IrSi (Pnma), MnP-type structure, axes b < a < c, in shear on (100) along [010], other stresses relaxed by r2SCAN meta-GGA -> shear force per unit deformed area at 17.5% shear strain 8.18 GPa
NiAl3 (Pnma), cementite-type structure, axes c < a < b, in shear on (110) along [001], other stresses relaxed by GGA-PBEsol -> shear force per unit deformed area at 1.4% shear strain 1.13 GPa, shear force per unit deformed area at 3.5% shear strain 2.77 GPa, shear force per unit deformed area at 7% shear strain 5.21 GPa, shear force per unit deformed area at 10.5% shear strain 7.04 GPa, shear force per unit deformed area at 12.2% shear strain 7.77 GPa, shear force per unit deformed area at 14% shear strain 8.28 GPa
Fe (Im-3m, No. 229), pure shear stress on the (123) plane in the [-1-11] direction by r2SCAN meta-GGA (remark: functionals differ widely for this metal) -> shear force per unit deformed area at 1.4% shear strain 0.68 GPa, shear force per unit deformed area at 3.5% shear strain 1.62 GPa, shear force per unit deformed area at 7% shear strain 2.61 GPa, shear force per unit deformed area at 10.5% shear strain 3.35 GPa, shear force per unit deformed area at 14% shear strain 4.14 GPa, shear force per unit deformed area at 17.5% shear strain 4.59 GPa
Ge (Fd-3m), ordered alloy with S on 1 of 16 Ge sites, neutral Ge15S cell of symmetry F-43m, in shear on (111) along [11-2], other stresses relaxed by GGA-PBEsol -> shear force per unit deformed area at 21% shear strain 3.01 GPa, shear force per unit deformed area at 24.5% shear strain 3.17 GPa, shear force per unit deformed area at 26.2% shear strain 3.20 GPa, shear force per unit deformed area at 28% shear strain 3.22 GPa
TiSi2 (P6222, No. 180), C40 structure, (0001)[-12-10] shear, all other stress components relaxed by RPBE -> shear force per unit deformed area at 21% shear strain 13.1 GPa, shear force per unit deformed area at 24.5% shear strain 14.7 GPa
CeO2 (Fm-3m, No. 225), fluorite structure, (001)[100] shear, other stress components relaxed by r2SCAN meta-GGA -> shear force per unit deformed area at 21% shear strain 11.3 GPa, shear force per unit deformed area at 24.5% shear strain 12.9 GPa
LiF (Fm-3m), in shear on (111) along [11-2], other stresses relaxed by RPBE -> shear force per unit deformed area at 1.4% shear strain 0.41 GPa, shear force per unit deformed area at 3.5% shear strain 1.05 GPa, shear force per unit deformed area at 7% shear strain 2.12 GPa, shear force per unit deformed area at 10.5% shear strain 3.14 GPa, shear force per unit deformed area at 14% shear strain 4.07 GPa, shear force per unit deformed area at 17.5% shear strain 4.86 GPa
Ti2AlC (P63/mmc, No. 194), MAX phase, relaxed shear along [1-100] on (0001) by GGA-PBEsol -> shear force per unit deformed area at 1.4% shear strain 1.62 GPa, shear force per unit deformed area at 3.5% shear strain 3.97 GPa, shear force per unit deformed area at 7% shear strain 7.36 GPa, shear force per unit deformed area at 8.8% shear strain 8.53 GPa, shear force per unit deformed area at 10.5% shear strain 9.29 GPa, shear force per unit deformed area at 11.1% shear strain 9.34 GPa
GaN (P63mc), ordered alloy with Sc on 1 of 4 Ga sites, wurtzite structure, neutral Ga3ScN4 cell of symmetry P3m1, Sc fills whole (0001) planes, in shear on (10-10) along [-12-10], other stresses relaxed by RPBE (remark: a metastable form, as the cell has a lower one with no load) -> shear force per unit deformed area at 21% shear strain 12.5 GPa, shear force per unit deformed area at 24.5% shear strain 12.7 GPa, shear force per unit deformed area at 28% shear strain 12.4 GPa
TiO2 (I41/amd, No. 141), anatase, (011)[100] shear, remaining stresses relaxed to zero by RPBE -> shear force per unit deformed area at 16.6% shear strain 9.15 GPa, shear force per unit deformed area at 17.1% shear strain 9.33 GPa
PdSi (Pnma, No. 62), MnP-type cell with c > a > b, [010] shear loading on (101), otherwise stress-free by r2SCAN meta-GGA -> shear force per unit deformed area at 1.4% shear strain 1.17 GPa, shear force per unit deformed area at 3.5% shear strain 2.90 GPa, shear force per unit deformed area at 7% shear strain 5.64 GPa, shear force per unit deformed area at 10.5% shear strain 7.98 GPa, shear force per unit deformed area at 12.2% shear strain 8.90 GPa, shear force per unit deformed area at 14% shear strain 9.60 GPa
RuO2 (P42/mnm, No. 136), rutile-type, (001)[010] shear, all other stress components relaxed by RPBE -> shear force per unit deformed area at 1.4% shear strain 1.55 GPa, shear force per unit deformed area at 3.5% shear strain 3.88 GPa, shear force per unit deformed area at 7% shear strain 7.74 GPa, shear force per unit deformed area at 10.5% shear strain 11.6 GPa, shear force per unit deformed area at 14% shear strain 15.3 GPa, shear force per unit deformed area at 17.5% shear strain 18.8 GPa
Nb (Im-3m, No. 229), pure shear stress on the (112) plane in the [11-1] direction by r2SCAN meta-GGA -> shear force per unit deformed area at 1.4% shear strain 0.39 GPa, shear force per unit deformed area at 3.5% shear strain 1.11 GPa
BAs (F-43m, No. 216), pure shear stress on the (111) plane in the [1-10] direction by GGA-PBEsol -> shear force per unit deformed area at 21% shear strain 18.0 GPa, shear force per unit deformed area at 24.5% shear strain 19.2 GPa, shear force per unit deformed area at 28% shear strain 19.9 GPa, shear force per unit deformed area at 31.5% shear strain 20.1 GPa, shear force per unit deformed area at 35% shear strain 19.8 GPa, shear force per unit deformed area at 38.5% shear strain 19.1 GPa
Co (P63/mmc, No. 194), pure shear stress on the (10-10) plane in the [0001] direction by GGA-PBEsol -> shear force per unit deformed area at 10.9% shear strain 8.15 GPa, shear force per unit deformed area at 11.4% shear strain 7.80 GPa, shear force per unit deformed area at 12.2% shear strain 6.77 GPa, shear force per unit deformed area at 14% shear strain 4.02 GPa
Mo3Al (Pm-3n, No. 223), Cr3Si-type, (011)[100] shear, other stress components relaxed by r2SCAN meta-GGA -> shear force per unit deformed area at 1.4% shear strain 1.57 GPa, shear force per unit deformed area at 3.5% shear strain 3.90 GPa, shear force per unit deformed area at 7% shear strain 7.71 GPa, shear force per unit deformed area at 10.5% shear strain 11.4 GPa, shear force per unit deformed area at 14% shear strain 14.8 GPa, shear force per unit deformed area at 17.5% shear strain 17.8 GPa
GaSb (F-43m), under a constant hydrostatic pressure of 8 GPa, in shear on (111) along [11-2], other stresses relaxed, stress and strain counted from the hydrostatic state by RPBE -> shear force per unit deformed area at 1.4% shear strain 0.35 GPa, shear force per unit deformed area at 3.5% shear strain 0.83 GPa, shear force per unit deformed area at 7% shear strain 1.54 GPa, shear force per unit deformed area at 10.5% shear strain 2.10 GPa, shear force per unit deformed area at 14% shear strain 2.47 GPa, shear force per unit deformed area at 17.5% shear strain 2.66 GPa
CoAl (Pm-3m, No. 221), (110)[001] shear at a constant hydrostatic pressure of 8 GPa, other stress components relaxed, stress and strain relative to the hydrostatic state by r2SCAN meta-GGA (remark: run without spin, though a magnetic state lies lower at the highest stress) -> shear force per unit deformed area at 1.4% shear strain 2.57 GPa, shear force per unit deformed area at 3.5% shear strain 6.37 GPa, shear force per unit deformed area at 7% shear strain 12.4 GPa, shear force per unit deformed area at 10.5% shear strain 17.6 GPa, shear force per unit deformed area at 14% shear strain 22.0 GPa, shear force per unit deformed area at 17.5% shear strain 25.4 GPa
Re (P63/mmc), in shear on (0001) along [2-1-10], other stresses relaxed by r2SCAN meta-GGA (remark: in r2SCAN the structure is unstable, or nearly so, even before it's strained) -> shear force per unit deformed area at 1.4% shear strain 2.31 GPa, shear force per unit deformed area at 3.5% shear strain 5.72 GPa, shear force per unit deformed area at 7% shear strain 11.2 GPa, shear force per unit deformed area at 10.5% shear strain 15.8 GPa, shear force per unit deformed area at 12.2% shear strain 16.9 GPa, shear force per unit deformed area at 13% shear strain 17.0 GPa
NiSi2 (Fm-3m, No. 225), fluorite structure, (001)[100] shear, other stress components relaxed by RPBE -> shear force per unit deformed area at 1.4% shear strain 0.96 GPa, shear force per unit deformed area at 3.5% shear strain 2.39 GPa, shear force per unit deformed area at 7% shear strain 4.42 GPa, shear force per unit deformed area at 10.5% shear strain 5.95 GPa, shear force per unit deformed area at 14% shear strain 7.36 GPa, shear force per unit deformed area at 17.5% shear strain 8.01 GPa
SrF2 (Fm-3m, No. 225), fluorite structure, (111)[11-2] shear, other stress components relaxed by RPBE -> shear force per unit deformed area at 1.4% shear strain 0.44 GPa, shear force per unit deformed area at 3.5% shear strain 1.07 GPa, shear force per unit deformed area at 7% shear strain 2.12 GPa, shear force per unit deformed area at 10.5% shear strain 3.11 GPa, shear force per unit deformed area at 14% shear strain 4.04 GPa, shear force per unit deformed area at 17.5% shear strain 4.85 GPa
InAs (F-43m, No. 216), (111)[11-2] shear at a constant hydrostatic pressure of 4 GPa, other stress components relaxed, stress and strain relative to the hydrostatic state by RPBE -> shear force per unit deformed area at 1.4% shear strain 0.26 GPa, shear force per unit deformed area at 3.5% shear strain 0.64 GPa, shear force per unit deformed area at 7% shear strain 1.19 GPa, shear force per unit deformed area at 10.5% shear strain 1.64 GPa, shear force per unit deformed area at 14% shear strain 2.01 GPa, shear force per unit deformed area at 17.5% shear strain 2.30 GPa
Ti5Si3 (P63/mcm, No. 193), Mn5Si3-type, (01-10)[0001] shear, other stress components relaxed by GGA-PBEsol -> shear force per unit deformed area at 21% shear strain 17.4 GPa, shear force per unit deformed area at 23.2% shear strain 17.9 GPa, shear force per unit deformed area at 24.5% shear strain 17.8 GPa, shear force per unit deformed area at 25.4% shear strain 17.5 GPa, shear force per unit deformed area at 26.2% shear strain 17.0 GPa, shear force per unit deformed area at 28% shear strain 15.1 GPa
Ru2Al3 (I4/mmm), Os2Al3-type structure, in shear on (010) along [100], other stresses relaxed by r2SCAN meta-GGA -> shear force per unit deformed area at 1.4% shear strain 1.93 GPa, shear force per unit deformed area at 3.5% shear strain 4.81 GPa, shear force per unit deformed area at 7% shear strain 9.45 GPa, shear force per unit deformed area at 10.5% shear strain 13.6 GPa, shear force per unit deformed area at 14% shear strain 17.2 GPa, shear force per unit deformed area at 17.5% shear strain 20.2 GPa
CuI (F-43m, No. 216), pure shear stress on the (111) plane in the [-1-12] direction by r2SCAN meta-GGA -> shear force per unit deformed area at 1.4% shear strain 0.17 GPa, shear force per unit deformed area at 3.5% shear strain 0.42 GPa, shear force per unit deformed area at 7% shear strain 0.89 GPa, shear force per unit deformed area at 10.5% shear strain 1.39 GPa, shear force per unit deformed area at 14% shear strain 1.93 GPa, shear force per unit deformed area at 17.5% shear strain 2.50 GPa
GaAs (F-43m, No. 216), ordered alloy with silicon at a site fraction x = 1/8 on the gallium sublattice, neutral Ga7SiAs8 supercell, space group F-43m, (111)[11-2] shear, all other stress components relaxed by r2SCAN meta-GGA -> shear force per unit deformed area at 42% shear strain 5.71 GPa, shear force per unit deformed area at 43.8% shear strain 5.73 GPa, shear force per unit deformed area at 44.6% shear strain 5.69 GPa
AlN (P63mc, No. 186), ordered alloy with carbon at a site fraction x = 1/8 on the aluminum sublattice, wurtzite structure, neutral Al7CN8 supercell, space group Cm, sheared on (10-10) along [-12-10], all other stress components relaxed by GGA-PBEsol (remark: the cell distorts with no load, and only one orientation of that was followed) -> shear force per unit deformed area at 19.2% shear strain 11.6 GPa, shear force per unit deformed area at 21% shear strain 10.2 GPa
NbAl3 (I4/mmm), D022 structure, in shear on (001) along [110], other stresses relaxed by RPBE (remark: past the first instability in r2SCAN) -> shear force per unit deformed area at 21% shear strain 15.6 GPa, shear force per unit deformed area at 24.5% shear strain 15.9 GPa, shear force per unit deformed area at 28% shear strain 15.6 GPa, shear force per unit deformed area at 31.5% shear strain 15.3 GPa
BeTe (F-43m, No. 216), pure shear stress on the (111) plane in the [1-10] direction by r2SCAN meta-GGA -> shear force per unit deformed area at 1.4% shear strain 0.50 GPa, shear force per unit deformed area at 3.5% shear strain 1.25 GPa, shear force per unit deformed area at 7% shear strain 2.46 GPa, shear force per unit deformed area at 10.5% shear strain 3.57 GPa, shear force per unit deformed area at 14% shear strain 4.56 GPa, shear force per unit deformed area at 17.5% shear strain 5.41 GPa
TiAl (P4/mmm), L10 structure, in shear on (001) along [110], other stresses relaxed by RPBE -> shear force per unit deformed area at 1.4% shear strain 1.50 GPa, shear force per unit deformed area at 3.5% shear strain 3.71 GPa, shear force per unit deformed area at 7% shear strain 7.17 GPa, shear force per unit deformed area at 10.5% shear strain 10.2 GPa, shear force per unit deformed area at 14% shear strain 12.6 GPa, shear force per unit deformed area at 17.5% shear strain 14.2 GPa
Ge3N4 (P63/m), β-Si3N4-type structure, in shear on (01-10) along [0001], other stresses relaxed by r2SCAN meta-GGA -> shear force per unit deformed area at 1.4% shear strain 0.97 GPa, shear force per unit deformed area at 3.5% shear strain 2.48 GPa, shear force per unit deformed area at 7% shear strain 4.87 GPa, shear force per unit deformed area at 10.5% shear strain 7.18 GPa, shear force per unit deformed area at 14% shear strain 9.31 GPa, shear force per unit deformed area at 17.5% shear strain 11.3 GPa